Relaxed structures from a DFT study of atomic C adsorbed on Ir(211) precovered with 3.7 O per nm²

They can include metastable forms and reference structures, such as a clean host or a free molecule. Learned potentials proposed many of the starting structures, and made any amorphous part.

A slab (Ir72O4), relaxed in rev-vdW-DF2 with the first 36 atoms held:
76
Lattice="10.5678 0 0 -2.1136 10.3543 0 0 0 25" pbc="T T F"
Ir 9.511 0.863 6
Ir 7.397 2.589 6
Ir 5.284 4.314 6
Ir 3.17 6.04 6
Ir 1.057 7.766 6
Ir -1.057 9.492 6
Ir 3.523 0 6.788
Ir 1.409 1.726 6.788
Ir -0.705 3.451 6.788
Ir 7.75 5.177 6.788
Ir 5.636 6.903 6.788
Ir 3.523 8.629 6.788
Ir 5.988 0.863 7.575
Ir 3.875 2.589 7.575
Ir 1.761 4.314 7.575
Ir -0.352 6.04 7.575
Ir 8.102 7.766 7.575
Ir 5.988 9.492 7.575
Ir 0 0 8.363
Ir 8.454 1.726 8.363
Ir 6.341 3.451 8.363
Ir 4.227 5.177 8.363
Ir 2.114 6.903 8.363
Ir 0 8.629 8.363
Ir 2.466 0.863 9.151
Ir 0.352 2.589 9.151
Ir 8.806 4.314 9.151
Ir 6.693 6.04 9.151
Ir 4.579 7.766 9.151
Ir 2.466 9.492 9.151
Ir 7.045 0 9.938
Ir 4.932 1.726 9.938
Ir 2.818 3.451 9.938
Ir 0.705 5.177 9.938
Ir -1.409 6.903 9.938
Ir 7.045 8.629 9.938
Ir 9.497 0.84 10.714
Ir 7.381 2.569 10.706
Ir 5.264 4.296 10.714
Ir 3.151 6.013 10.701
Ir 1.041 7.746 10.709
Ir -1.079 9.467 10.701
Ir 1.397 1.703 11.463
Ir 9.846 3.428 11.47
Ir 7.73 5.156 11.47
Ir 5.616 6.887 11.463
Ir 3.505 8.606 11.459
Ir 1.391 10.333 11.459
Ir 5.987 0.862 12.289
Ir 3.896 2.591 12.283
Ir 1.773 4.332 12.294
Ir -0.344 6.05 12.254
Ir 8.116 7.781 12.294
Ir 5.986 9.512 12.283
Ir 0.02 0.012 13.103
Ir 8.464 1.725 13.11
Ir 6.337 3.461 13.11
Ir 4.235 5.199 13.103
Ir 2.128 6.909 13.113
Ir 0.003 8.644 13.113
Ir 2.462 0.829 13.765
Ir 0.369 2.62 13.779
Ir 8.776 4.278 13.763
Ir 6.72 6.063 13.779
Ir 4.547 7.755 13.765
Ir 2.439 9.459 13.759
Ir 6.989 0.028 14.646
Ir 4.97 1.677 14.646
Ir 2.735 3.434 14.584
Ir 0.751 5.091 14.613
Ir 9.065 6.931 14.613
Ir 7.045 8.544 14.584
O -0.167 6.268 15.803
O 3.959 2.888 15.885
O 6.265 9.634 15.884
O 6.088 0.986 16.071

A slab (Ir72O4), relaxed in rev-vdW-DF2 with the first 36 atoms held:
76
Lattice="10.5678 0 0 -2.1136 10.3543 0 0 0 25" pbc="T T F"
Ir 9.511 0.863 6
Ir 7.397 2.589 6
Ir 5.284 4.314 6
Ir 3.17 6.04 6
Ir 1.057 7.766 6
Ir -1.057 9.492 6
Ir 3.523 0 6.788
Ir 1.409 1.726 6.788
Ir -0.705 3.451 6.788
Ir 7.75 5.177 6.788
Ir 5.636 6.903 6.788
Ir 3.523 8.629 6.788
Ir 5.988 0.863 7.575
Ir 3.875 2.589 7.575
Ir 1.761 4.314 7.575
Ir -0.352 6.04 7.575
Ir 8.102 7.766 7.575
Ir 5.988 9.492 7.575
Ir 0 0 8.363
Ir 8.454 1.726 8.363
Ir 6.341 3.451 8.363
Ir 4.227 5.177 8.363
Ir 2.114 6.903 8.363
Ir 0 8.629 8.363
Ir 2.466 0.863 9.151
Ir 0.352 2.589 9.151
Ir 8.806 4.314 9.151
Ir 6.693 6.04 9.151
Ir 4.579 7.766 9.151
Ir 2.466 9.492 9.151
Ir 7.045 0 9.938
Ir 4.932 1.726 9.938
Ir 2.818 3.451 9.938
Ir 0.705 5.177 9.938
Ir -1.409 6.903 9.938
Ir 7.045 8.629 9.938
Ir 9.499 0.847 10.703
Ir 7.37 2.572 10.715
Ir 5.274 4.292 10.72
Ir 3.155 6.022 10.695
Ir 1.045 7.752 10.713
Ir -1.07 9.476 10.699
Ir 7.745 5.17 11.437
Ir 1.394 1.704 11.469
Ir 9.835 3.432 11.479
Ir 5.629 6.874 11.484
Ir 3.506 8.607 11.469
Ir 1.389 10.331 11.465
Ir -0.346 6.044 12.246
Ir 5.998 9.504 12.242
Ir 5.99 0.876 12.301
Ir 3.881 2.598 12.253
Ir 1.77 4.325 12.291
Ir 8.101 7.77 12.29
Ir 0.008 0.006 13.112
Ir 8.475 1.701 13.09
Ir 4.201 5.199 13.095
Ir 2.116 6.909 13.109
Ir 0.001 8.636 13.11
Ir 6.324 3.438 13.167
Ir 2.424 0.822 13.765
Ir 0.364 2.616 13.784
Ir 8.793 4.271 13.8
Ir 6.698 6.079 13.846
Ir 4.55 7.729 13.768
Ir 2.476 9.494 13.783
Ir 6.952 0.001 14.611
Ir 4.926 1.598 14.614
Ir 2.73 3.463 14.606
Ir 0.728 5.106 14.607
Ir 9.14 6.982 14.607
Ir 7.072 8.566 14.597
O 7.037 4.364 14.887
O 4.022 2.773 15.827
O -0.163 6.258 15.846
O 6.164 9.71 15.83

A slab (Ir72O4), relaxed in rev-vdW-DF2 with the first 36 atoms held:
76
Lattice="10.5678 0 0 -2.1136 10.3543 0 0 0 25" pbc="T T F"
Ir 9.511 0.863 6
Ir 7.397 2.589 6
Ir 5.284 4.314 6
Ir 3.17 6.04 6
Ir 1.057 7.766 6
Ir -1.057 9.492 6
Ir 3.523 0 6.788
Ir 1.409 1.726 6.788
Ir -0.705 3.451 6.788
Ir 7.75 5.177 6.788
Ir 5.636 6.903 6.788
Ir 3.523 8.629 6.788
Ir 5.988 0.863 7.575
Ir 3.875 2.589 7.575
Ir 1.761 4.314 7.575
Ir -0.352 6.04 7.575
Ir 8.102 7.766 7.575
Ir 5.988 9.492 7.575
Ir 0 0 8.363
Ir 8.454 1.726 8.363
Ir 6.341 3.451 8.363
Ir 4.227 5.177 8.363
Ir 2.114 6.903 8.363
Ir 0 8.629 8.363
Ir 2.466 0.863 9.151
Ir 0.352 2.589 9.151
Ir 8.806 4.314 9.151
Ir 6.693 6.04 9.151
Ir 4.579 7.766 9.151
Ir 2.466 9.492 9.151
Ir 7.045 0 9.938
Ir 4.932 1.726 9.938
Ir 2.818 3.451 9.938
Ir 0.705 5.177 9.938
Ir -1.409 6.903 9.938
Ir 7.045 8.629 9.938
Ir 9.496 0.845 10.707
Ir 7.369 2.574 10.72
Ir 5.271 4.299 10.711
Ir 3.162 6.009 10.72
Ir 1.042 7.748 10.707
Ir -1.064 9.483 10.687
Ir 1.387 1.7 11.462
Ir 9.844 3.429 11.456
Ir 7.736 5.163 11.458
Ir 5.625 6.886 11.458
Ir 3.504 8.605 11.457
Ir 1.389 10.328 11.462
Ir 3.867 2.579 12.246
Ir -0.343 6.046 12.245
Ir 5.992 9.501 12.246
Ir 5.991 0.879 12.299
Ir 1.778 4.321 12.299
Ir 8.108 7.774 12.281
Ir 10.563 0.001 13.094
Ir 8.459 1.738 13.101
Ir 2.124 6.909 13.101
Ir 0.001 8.624 13.095
Ir 6.361 3.406 13.184
Ir 4.179 5.188 13.184
Ir 2.414 0.8 13.756
Ir 0.349 2.594 13.778
Ir 8.82 4.273 13.769
Ir 6.753 6.113 13.843
Ir 4.537 7.771 13.769
Ir 2.471 9.489 13.778
Ir 6.947 0.009 14.606
Ir 4.904 1.573 14.617
Ir 2.673 3.394 14.617
O 5.582 4.679 14.61
Ir 0.73 5.085 14.606
Ir 9.093 6.916 14.597
Ir 7.075 8.565 14.597
O -0.165 6.275 15.822
O 6.181 9.722 15.817
O 3.943 2.674 15.85

A slab (Ir72O4), relaxed in rev-vdW-DF2 with the first 36 atoms held:
76
Lattice="10.5678 0 0 -2.1136 10.3543 0 0 0 25" pbc="T T F"
Ir 9.511 0.863 6
Ir 7.397 2.589 6
Ir 5.284 4.314 6
Ir 3.17 6.04 6
Ir 1.057 7.766 6
Ir -1.057 9.492 6
Ir 3.523 0 6.788
Ir 1.409 1.726 6.788
Ir -0.705 3.451 6.788
Ir 7.75 5.177 6.788
Ir 5.636 6.903 6.788
Ir 3.523 8.629 6.788
Ir 5.988 0.863 7.575
Ir 3.875 2.589 7.575
Ir 1.761 4.314 7.575
Ir -0.352 6.04 7.575
Ir 8.102 7.766 7.575
Ir 5.988 9.492 7.575
Ir 0 0 8.363
Ir 8.454 1.726 8.363
Ir 6.341 3.451 8.363
Ir 4.227 5.177 8.363
Ir 2.114 6.903 8.363
Ir 0 8.629 8.363
Ir 2.466 0.863 9.151
Ir 0.352 2.589 9.151
Ir 8.806 4.314 9.151
Ir 6.693 6.04 9.151
Ir 4.579 7.766 9.151
Ir 2.466 9.492 9.151
Ir 7.045 0 9.938
Ir 4.932 1.726 9.938
Ir 2.818 3.451 9.938
Ir 0.705 5.177 9.938
Ir -1.409 6.903 9.938
Ir 7.045 8.629 9.938
Ir 9.492 0.839 10.706
Ir 7.385 2.565 10.713
Ir 5.263 4.297 10.71
Ir 3.152 6.017 10.706
Ir 1.044 7.742 10.713
Ir -1.078 9.474 10.71
Ir 1.389 1.706 11.465
Ir 9.847 3.433 11.468
Ir 7.734 5.156 11.465
Ir 5.616 6.883 11.465
Ir 3.506 8.61 11.468
Ir 1.394 10.333 11.465
Ir 5.989 0.875 12.282
Ir 3.887 2.589 12.272
Ir 1.775 4.343 12.286
Ir -0.352 6.052 12.283
Ir 8.114 7.766 12.272
Ir 6.002 9.52 12.286
Ir -0.003 0.021 13.106
Ir 8.486 1.736 13.11
Ir 6.347 3.456 13.119
Ir 4.224 5.198 13.106
Ir 2.145 6.913 13.11
Ir 0.007 8.633 13.119
Ir 2.452 0.82 13.761
Ir 0.39 2.634 13.786
Ir 8.772 4.304 13.768
Ir 6.679 5.997 13.761
Ir 4.617 7.811 13.786
Ir 2.431 9.481 13.768
Ir 4.884 1.743 14.64
Ir 2.754 3.423 14.594
Ir 0.726 5.101 14.611
Ir 9.111 6.92 14.64
Ir 6.981 8.6 14.594
Ir 4.953 10.278 14.611
O 6.265 1.014 15.898
O -0.076 6.191 15.898
O 3.896 2.835 15.976
O 8.123 8.012 15.975
